When a thin (010)-oriented layer of B1 Pt2 (about 8 Å thick, with palladium in place of the outermost platinum) is calculated with hybrid DFT (HSE06), the calculated VBM–CBM gap is 0.00 eV.